SnSi10C in Pm, point defect Ga_Si (site 10 of 10), 1 in 40 by LDA (remark: doubtful: it includes the strain energy of another functional's geometry) -> substitution energy 0.55 eV
MnS2 in Pm, neutral point defect S_i, 24-atom cell, Mn-rich by rVV10 -> defect formation energy 2.66 eV
La3GeS2 in Immm, (001) surface, 6.3 Å film by r2SCAN -> surface energy 0.93 J/m2
Zr4AsSe3S2 in C2/m by PBEsol -> energy of formation -1.42 eV/atom
RhAsTe in P21/c, (010) surface, 9.3 Å film by r2SCAN -> surface energy 1.04 J/m2
Mo6SrSe8 in R-3, point defect Cr_Mo, 1 in 12 by HSE06 (remark: doubtful: it includes the strain energy of another functional's geometry) -> substitution energy 1.26 eV
AgAuZrMg in F-43m, neutral point defect Zr_Mg, 32-atom cell, from the pure elements by MACE-MPA-0 (machine-learned potential) -> defect formation energy 0.92 eV
NbScGe in I4/mmm, neutral point defect V_Sc, 30-atom cell by HISS -> density of states within about 0.4 eV of the Fermi level 0.562 states/eV per atom
MoW2Ta3 in Cmmm by HSEsol -> density of states within about 0.4 eV of the Fermi level 0.629 states/eV per atom
ZnCu2O4 in R3m, point defect Al_Zn (6-fold site), 1 in 4 by SevenNet-0 (machine-learned potential) -> substitution energy -5.15 eV
Au3In2Sn in P21/m, (010) surface, 7.7 Å film by r2SCAN -> work function 4.04 eV
Ti2ZnN in P63/mmc, P substituting for N, 1 in 8 by MACE-MPA-0 (machine-learned potential) -> substitution energy 3.11 eV
NbAgCs2Se4 in Fddd by GW (G0W0 from r2SCAN) -> calculated widest gap near the Fermi level 3.365 eV, calculated gap between filled and empty levels 3.365 eV
CuBaSi in P4/nmm, (100) surface, 8.3 Å film by HSE12+SOC -> calculated band gap 0.00 eV
artroeite (H2PbAlO2F3) by HISS -> calculated widest gap near the Fermi level 6.478 eV, calculated gap between filled and empty levels 6.478 eV
W2Si in Fddd, point defect Al_Si, 1 in 12 by r2SCAN+SOC (remark: doubtful: it includes the strain energy of another functional's geometry) -> substitution energy 0.74 eV